Simulation summary

Calculations on Be2MnCo in Fm-3m with DFT (PBEsol) yield a net magnetic moment μ of 0.76 μB/atom.

With HSE06@PBE, we obtain for MgZn2Te3 in Cm a theoretical largest eigenvalue gap in the neighborhood of the Fermi level of 2.177 eV and a theoretical energy separation between the highest filled and lowest empty states of 2.177 eV.

With PBE+D3(BJ), we obtain for ordered Zr0.5Ti0.5Se1.5Te0.5 in Pm a unit-cell parameter a of 6.148 Å, a cell parameter along the b axis of 3.624 Å, a unit-cell edge length c of 6.348 Å, a density of 5.913 g/cm^3, an average nearest-neighbor distance of 2.617 Å and a conventional-cell β of 90.12 °.

Calculations on an ultrathin sheet of tetradymite-type Sb2SeTe2 (N = 3 layers) with rVV10 yield an energy of cleavage of 0.43 J/m^2.

With RPBE, we obtain for a neutral Li interstitial in K2Pt4Se3S3 in Cm (24-atom cell) a theoretical largest eigenvalue gap in the neighborhood of the Fermi level of 0.986 eV and a theoretical energy separation between the highest filled and lowest empty states of 0.000 eV.

Calculations on the (11-20) surface of MgAl2 in P-3m1 (5.9 Å film) with vdW-DF-C09 (remark: doubtful: it includes the strain energy of another functional's geometry) yield a γ_surf of 1.03 J/m^2.

Calculations on NaLi3InVO6 in P1 with PBE+U yield a volume of 12.9 A^3/atom.

Calculations on the (100) face of TiAl3-type TaPd3 (5.9 Å slab) with EAM (force field) yield a γ_surf of 1.62 J/m^2.

With DFT (PBE), we obtain for B substituting for C (next to 4 Ti and 2 W) in WTi5C6 in P-1 (1 in 18) an average DOS within approximately ±0.4 eV of the Fermi level of 0.265 states/eV per atom.

With DFT (PBEsol), we obtain for the (010) face of FeB-type YNi (4.1 Å slab) a γ_surf of 1.38 J/m^2.

Calculations on ordered InSe0.5S0.5 in P-3m1 (at a (0001) biaxial strain of -1.5%) with HSE06@PBE yield a theoretical largest eigenvalue gap in the neighborhood of the Fermi level of 1.513 eV and a theoretical energy separation between the highest filled and lowest empty states of 1.513 eV.

Calculations on the (110) face of silicon (Si) (slab thickness 7.7 Å, H-passivated) with DFT (LDA) yield an EA of 3.77 eV.